Task: estimate the HSE06 on r2SCAN geometries result for a Ga atom (bonded to 4 O; 4.00 Å from the defect) at interstitial H (charge -1; as a hydroxyl; nearest metals Ga at 2.3 Å, Ga at 2.4 Å, In at 2.5 Å, Ga at 2.6 Å and In at 2.9 Å) in amorphous indium gallium zinc oxide with an atomic ratio of In:Ga:Zn = 1:2:1 (remark: such values missed their lab check; a learned potential made the glass; metals trap two of the electrons, and in HSE06 such forms are almost never as stable as charge +1; includes a lasting rearrangement of the glass).
Answer: ⁷¹Ga quadrupole coupling C_Q (eQV_zz/h) 13.4 MHz

Task: estimate the HSE06 on r2SCAN geometries result for a Ga atom (bonded to 4 O at 1.86 to 1.87 Å) in amorphous In-Ga-Zn oxide (In:Ga:Zn = 1:4:1) (defect-free, quenched sample 4) (remark: such values missed their lab check; a learned potential made the glass).
Answer: ⁷¹Ga quadrupole coupling C_Q (eQV_zz/h) 11.5 MHz

Q: What does LAK on r2SCAN geometries give for a Ga atom (bonded to 5 O; to 4 O without the defect; 2.68 Å from the defect) at interstitial H (charge -1; as a hydroxyl; nearest metals Zn at 2.5 Å, Zn at 2.6 Å, Ga at 2.7 Å, Zn at 2.7 Å and Ga at 2.7 Å) in amorphous Ga-Zn oxide (Ga:Zn = 1:2) (remark: such values missed their lab check; a learned potential made the glass; metals trap two of the electrons, and in HSE06 such forms are almost never as stable as charge +1; includes a lasting rearrangement of the glass)?
A: The ⁷¹Ga quadrupole coupling C_Q (eQV_zz/h) is 11.1 MHz.

Q: What does LAK on r2SCAN geometries give for a Ga atom (bonded to 4 O; 3.83 Å from the defect) at interstitial H (charge -1; as H on metal; nearest metals Ga at 1.7 Å, Zn at 1.8 Å, Ga at 2.2 Å, Zn at 3.0 Å and Ga at 3.1 Å) in a-Ga-Zn-O (cation ratio Ga:Zn = 2:1) (remark: such values missed their lab check; a learned potential made the glass; usually not the lowest form at this charge; the sign means little, as η is near 1)?
A: The ⁷¹Ga quadrupole coupling C_Q (eQV_zz/h) is 20.4 MHz.

Q: What does r2SCAN give for a Ga atom (bonded to 4 O; 2.72 Å from the defect) at interstitial H (charge -1; as H on metal; nearest metals In at 1.8 Å, Zn at 2.0 Å, Ga at 2.7 Å, In at 2.8 Å and Zn at 2.9 Å) in amorphous indium gallium zinc oxide with an atomic ratio of In:Ga:Zn = 3:1:2 (remark: such values missed their lab check; a learned potential made the glass; usually not the lowest form at this charge; includes a lasting rearrangement of the glass)?
A: The ⁷¹Ga quadrupole coupling C_Q (eQV_zz/h) is 17.5 MHz and the asymmetry parameter of the nuclear quadrupole interaction is 0.80.

Task: estimate the HSE06 on r2SCAN geometries result for a Ga atom (bonded to 4 O; 3.40 Å from the defect) at an O vacancy with one H 2.5 Å away (charge -1; as H on metal; the missing O was bonded to 3 In and 1 Ga; the metals nearest to the vacant site are Ga at 1.6 Å, In at 2.1 Å, In at 2.2 Å, In at 2.4 Å and In at 3.6 Å) in amorphous indium gallium zinc oxide with an atomic ratio of In:Ga:Zn = 10:1:1 (remark: such values missed their lab check; a learned potential made the glass; the structure isn't a minimum in HSE06; metals trap two of the electrons, and in HSE06 such forms are almost never as stable as charge +1).
Answer: ⁷¹Ga quadrupole coupling C_Q (eQV_zz/h) 13.5 MHz

Task: estimate the HSE06 on r2SCAN geometries result for a Ga atom (bonded to 4 O; 3.72 Å from the defect) at an O vacancy holding two H (charge +2; as one H on metal and a hydroxyl; the missing O was bonded to 3 Ga; nearest metals Ga at 2.0 Å, Ga at 2.1 Å, Ga at 2.3 Å, Ga at 2.8 Å and Ga at 3.1 Å) in a-In-Ga-O (cation ratio In:Ga = 1:2) (remark: such values missed their lab check; a learned potential made the glass).
Answer: ⁷¹Ga quadrupole coupling C_Q (eQV_zz/h) -27.6 MHz

Q: What does r2SCAN give for a Ga atom (bonded to 5 O; 2.94 Å from the defect) at interstitial H (charge -1; as a hydroxyl; nearest metals Ga at 2.4 Å, Ga at 2.6 Å, Ga at 2.8 Å, Ga at 2.8 Å and Ga at 2.9 Å) in amorphous Ga2O3 (remark: such values missed their lab check; a learned potential made the glass; metals trap two of the electrons)?
A: The ⁷¹Ga quadrupole coupling C_Q (eQV_zz/h) is 19.8 MHz and the asymmetry parameter of the nuclear quadrupole interaction is 0.23.

Task: estimate the LAK on r2SCAN geometries result for a Ga atom (neighbours O at 1.83, 1.84 and 1.87 Å; H at 1.62 Å; nearest metal Ga at 3.08 Å; 1.62 Å from the defect) at interstitial H (charge -1; as H on metal; nearest metals Ga at 1.6 Å, In at 2.0 Å, In at 3.3 Å, Ga at 3.4 Å and Ga at 3.5 Å) in a-In-Ga-O (cation ratio In:Ga = 1:5) (remark: such values missed their lab check; a learned potential made the glass; usually not the lowest form at this charge; the sign means little, as η is near 1).
Answer: ⁷¹Ga quadrupole coupling C_Q (eQV_zz/h) 8.9 MHz and asymmetry parameter of the nuclear quadrupole interaction 0.93

Q: What does HSE06 on r2SCAN geometries give for a Ga atom (bonded to 6 O; 2.95 Å from the defect) at interstitial H (charge -1; as H on metal; nearest metals Ga at 1.6 Å, Zn at 2.1 Å, Ga at 2.9 Å, Zn at 3.0 Å and Zn at 3.3 Å) in a-Ga-Zn-O (cation ratio Ga:Zn = 1:1) (remark: such values missed their lab check; a learned potential made the glass; usually not the lowest form at this charge)?
A: The ⁷¹Ga quadrupole coupling C_Q (eQV_zz/h) is 13.9 MHz.

Task: estimate the HSE06 on r2SCAN geometries result for a Ga atom (bonded to 5 O at 1.79 to 2.08 Å) in amorphous Ga-Zn oxide (Ga:Zn = 5:1) (defect-free, quenched sample 4) (remark: such values missed their lab check; a learned potential made the glass).
Answer: ⁷¹Ga quadrupole coupling C_Q (eQV_zz/h) -12.2 MHz

Q: What does HSE06 on r2SCAN geometries give for a Ga atom (bonded to 5 O at 1.87 to 2.07 Å) in amorphous indium gallium zinc oxide with an atomic ratio of In:Ga:Zn = 3:2:1 (defect-free, quenched sample 3) (remark: such values missed their lab check; a learned potential made the glass)?
A: The ⁷¹Ga quadrupole coupling C_Q (eQV_zz/h) is 19.4 MHz.

Q: What does r2SCAN give for a Ga atom (bonded to 5 O; 2.75 Å from the defect) at an O vacancy holding two H (charge +2; as one H on metal and a hydroxyl; the missing O was bonded to 4 Zn; nearest metals Zn at 1.9 Å, Zn at 2.0 Å, Zn at 2.4 Å, Zn at 2.7 Å and Zn at 3.5 Å) in amorphous Ga-Zn oxide (Ga:Zn = 1:5) (remark: such values missed their lab check; a learned potential made the glass)?
A: The ⁷¹Ga quadrupole coupling C_Q (eQV_zz/h) is 14.8 MHz and the asymmetry parameter of the nuclear quadrupole interaction is 0.88.

Q: What does HSE06 on r2SCAN geometries give for a Ga atom (bonded to 5 O at 1.89 to 1.98 Å) in a-In-Ga-O (cation ratio In:Ga = 2:1) (defect-free, quenched sample 8) (remark: such values missed their lab check; a learned potential made the glass)?
A: The ⁷¹Ga quadrupole coupling C_Q (eQV_zz/h) is -10.9 MHz.

Task: estimate the HSE06 on r2SCAN geometries result for a Ga atom (bonded to 4 O; 2.41 Å from the defect) at an O vacancy with one H 3.0 Å away (charge -1; as H on metal; the missing O was bonded to 2 Ga and 1 Zn; the metals nearest to the vacant site are Zn at 1.8 Å, In at 2.0 Å, In at 2.5 Å, Ga at 3.3 Å and Ga at 3.5 Å) in amorphous indium gallium zinc oxide with an atomic ratio of In:Ga:Zn = 2:3:1 (remark: such values missed their lab check; a learned potential made the glass; metals trap two of the electrons, and in HSE06 such forms are almost never as stable as charge +1; includes a lasting rearrangement of the glass).
Answer: ⁷¹Ga quadrupole coupling C_Q (eQV_zz/h) -15.2 MHz

Q: What does HSE06 on r2SCAN geometries give for a Ga atom (bonded to 5 O; 3.27 Å from the defect) at an O vacancy holding two H (charge +2; as one H on metal and a hydroxyl; the missing O was bonded to 2 In and 1 Zn; nearest metals In at 1.8 Å, Zn at 2.5 Å, Zn at 2.7 Å, In at 2.8 Å and Zn at 3.2 Å) in amorphous indium gallium zinc oxide with an atomic ratio of In:Ga:Zn = 2:1:2 (remark: such values missed their lab check; a learned potential made the glass; the structure isn't a minimum in HSE06; includes a lasting rearrangement of the glass; the sign means little, as η is near 1)?
A: The ⁷¹Ga quadrupole coupling C_Q (eQV_zz/h) is 20.9 MHz.

Q: What does r2SCAN give for a Ga atom (bonded to 4 O at 1.83 to 1.92 Å) in amorphous indium gallium zinc oxide with an atomic ratio of In:Ga:Zn = 2:1:1 (defect-free, quenched sample 8) (remark: such values missed their lab check; a learned potential made the glass)?
A: The ⁷¹Ga quadrupole coupling C_Q (eQV_zz/h) is 16.3 MHz and the asymmetry parameter of the nuclear quadrupole interaction is 0.25.

Q: What does r2SCAN give for a Ga atom (bonded to 4 O; 2.08 Å from the defect) at an O vacancy (charge +2; the missing O was bonded to 3 Ga; nearest metals Ga at 1.9 Å, Ga at 2.1 Å, Ga at 2.4 Å, Ga at 3.3 Å and Ga at 3.3 Å) in amorphous indium gallium zinc oxide with an atomic ratio of In:Ga:Zn = 1:3:2 (remark: such values missed their lab check; a learned potential made the glass; includes a lasting rearrangement of the glass)?
A: The ⁷¹Ga quadrupole coupling C_Q (eQV_zz/h) is 29.5 MHz and the asymmetry parameter of the nuclear quadrupole interaction is 0.52.

Task: estimate the HSE06 on r2SCAN geometries result for a Ga atom (bonded to 4 O; 2.73 Å from the defect) at interstitial H (charge +1; as a hydroxyl; nearest metals Zn at 2.5 Å, Ga at 2.7 Å, In at 2.8 Å, Zn at 3.0 Å and Zn at 3.1 Å) in amorphous indium gallium zinc oxide with an atomic ratio of In:Ga:Zn = 1:3:6 (remark: such values missed their lab check; a learned potential made the glass).
Answer: ⁷¹Ga quadrupole coupling C_Q (eQV_zz/h) 12.9 MHz

Q: What does LAK on r2SCAN geometries give for a Ga atom (bonded to 4 O; 2.91 Å from the defect) at an O vacancy holding one H (charge -1; as H on metal; the missing O was bonded to 2 In and 1 Ga; nearest metals In at 2.0 Å, Ga at 2.2 Å, In at 2.3 Å, In at 3.4 Å and Ga at 3.6 Å) in amorphous indium gallium zinc oxide with an atomic ratio of In:Ga:Zn = 3:1:1 (remark: such values missed their lab check; a learned potential made the glass; metals trap two of the electrons, and in HSE06 such forms are almost never as stable as charge +1)?
A: The ⁷¹Ga quadrupole coupling C_Q (eQV_zz/h) is -14.2 MHz.